Computed values

Task: estimate the PET-OMAD-S (machine-learned potential) result for V_La^{×} (14-fold site) in SnAg2La5 in I4/mcm (vs. pure elements, 32 atoms/cell).
Answer: formation enthalpy 1.4 eV